DFT results

Crystal, Case, Method, Remark, Result
the gas-phase dissociation MoCl(CO)2⁻ → Mo(CO)2 + Cl⁻, -, ωB97M-V//ωB97X-D3(BJ), not checked against measurements; a ground state's spin is unsure, dissociation energy at 0 K 3.15 eV
pristine W(110), "trimethoxy(propyl)silane adsorbed, lateral cell area: 1.13 nm²", r2SCAN+rVV10, the adsorbed molecule has a nearly broken bond, molecular adsorption energy (negative if bound) -2.41 eV